First-principles data

formula	space group	system	experiment	functional	remark	IP [eV]
YVO4	I41/amd	(110) surface, 10.1 Å film	-	DFT-PBEsol	-	7.57
ordered In0.2Ga0.4Al0.4As(010) slab	Cm	d_slab = 4.1 Å	-	DFT-PBE	-	5.37
potassium yttrium sulfide (KYS2)	R-3m	(11-20) surface, d_slab = 4.1 Å	-	HSE06@PBE	-	6.02
fluorite cadmium fluoride(111) slab	-	d_slab = 19.0 Å	CdF2 (Fm-3m): ionisation energy = 11.7 eV (photoemission threshold, UPS)	PBE0@PBE	-	10.38
cubic sodium thiophosphate(001) slab	-	d_slab = 13.8 Å	-	PBE+D3(BJ)	-	5.75
galena (PbS)	Fm-3m	(001) surface, 12.0 Å film	PbS (Fm-3m): ionisation energy = 5 eV (photoemission threshold)	DFT-PBE	-	4.51
titanium orthosilicate(010) slab	Pmc21	d_slab = 15.3 Å	-	DFT (LDA)	-	6.53
rhombohedral boron nitride	-	two-dimensional structure, 1L	-	rVV10	-	5.83
ScTeCl	-	two-dimensional structure, +1% in-plane biaxial strain	-	MS2	doubtful	4.71
ordered InTe0.25Se0.25S0.5	-	two-dimensional structure	-	DFT-PBE	doubtful	5.93
BaBiO2Br(100) slab	I4mm	d_slab = 6.1 Å	-	SCAN	-	4.93
wurtzite CdTe	P63mc	(11-20) surface, 11.7 Å film	CdTe (F-43m): ionisation energy = 5.9 eV (photoemission threshold)	PBE0@PBE	-	6.19
ordered SnS0.5Se1.5	P21/m	two-dimensional structure, 2L	-	RPBE+D3	-	5.75
PbSb2O6-type strontium metaantimonate(10-11) slab	-	d_slab = 14.0 Å	-	HSE06@PBE	-	8.19
BaSrHf2O6	I-42m	(100) surface, 8.7 Å film	-	DFT-PBEsol	-	5.88
ordered Si0.25Ge0.75(11-20) slab	R3m	6.0 Å film with H-terminated surfaces	-	DFT-PBE	-	4.70